First-principles data

formula & symmetry & theory & bulk modulus [GPa] \\
\hline
Ca2AuGa & P4/mmm & PET-OMat-S (machine-learned potential) & 45 \\
BaCo2Si2 & I4/mmm & MACE-MPA-0 (machine-learned potential) & 80 \\
Pd4Au2Cu5 & C2/m & EAM (force field) & 146 \\
ScRu4Sn6 & I-42m & PET-OMAD-S (machine-learned potential) & 132 \\